Calculated properties

We ran self-consistent phonons (a learned potential corrected by r2SCAN, on DFT's structure as the potential relaxed it when warm) on HgAgTlTe2 in Pnma (temperature: 600) and found that its SCPH lowest static phonon frequency of the superlattice at 600 K with an interatomic potential corrected to the r2SCAN level is 12 1/cm, its static frequency of the softest cell-doubling mode at 600 K (SCPH, r2SCAN-corrected potential) is 12 1/cm, its lowest static optical phonon frequency at Γ (SCPH, r²SCAN-corrected potential, 600 K) is 17 1/cm, its lowest optical ω_static(Γ), if polar (SCPH, 600 K, r2SCAN-corrected MLP) is 17 1/cm, its anharmonicity measure σ at 600 K from SCPH with an r2SCAN-corrected potential is 0.58 and its SCPH phonon free energy at 600 K using a machine-learned potential corrected to r2SCAN is -309.7 meV per atom.